* amorphous oxide with a metal composition of In:Ga:Zn = 1:1:2, 9 non-hydroxyl O atoms (those within 4 Å of the defect) at interstitial H (charge +1; as a hydroxyl; nearest metals Zn at 2.2 Å, Zn at 2.5 Å, Zn at 2.5 Å, In at 2.7 Å and Zn at 3.1 Å): DFT (r2SCAN) (remark: not checked against measurements; a learned potential made the glass; without the cell's charged background, about 0.2 eV higher per unit of positive charge) site-averaged initial-state O 1s CLBE shift relative to the same sites without the defect 0.09 eV
* amorphous oxide with a metal composition of In:Ga:Zn = 2:2:1, 11 O atoms (those within 4 Å of the defect) at interstitial H (charge -1; as H on metal; nearest metals In at 1.7 Å, Ga at 2.5 Å, Ga at 2.6 Å, Zn at 3.2 Å and Ga at 3.3 Å): DFT (r2SCAN) (remark: not checked against measurements; a learned potential made the glass; usually not the lowest form at this charge; includes a lasting rearrangement of the glass; without the cell's charged background, about 0.2 eV higher per unit of positive charge) site-averaged initial-state O 1s CLBE shift relative to the same sites without the defect -0.10 eV
* am-Ga2O3, 12 non-hydroxyl O atoms (those within 4 Å of the defect) at interstitial H (charge -1; as a hydroxyl; nearest metals Ga at 2.5 Å, Ga at 2.5 Å, Ga at 2.6 Å, Ga at 2.7 Å and Ga at 2.7 Å): DFT (r2SCAN) (remark: not checked against measurements; a learned potential made the glass; metals trap two of the electrons, and in HSE06 such forms are almost never as stable as charge +1; includes a lasting rearrangement of the glass; without the cell's charged background, about 0.2 eV higher per unit of positive charge) site-averaged initial-state O 1s CLBE shift relative to the same sites without the defect 0.05 eV
* amorphous gallium-zinc oxide (1:2 Ga:Zn), 11 O atoms (those within 4 Å of the defect) at interstitial H (charge -1; as H on metal; nearest metals Ga at 1.5 Å, Zn at 2.2 Å, Zn at 2.3 Å, Zn at 2.9 Å and Zn at 3.4 Å): DFT (r2SCAN) (remark: not checked against measurements; a learned potential made the glass; usually not the lowest form at this charge; without the cell's charged background, about 0.2 eV higher per unit of positive charge) site-averaged initial-state O 1s CLBE shift relative to the same sites without the defect -0.17 eV